gamma-elemental boron by DFT-HSE06 -> net moment 0.00 μB per atom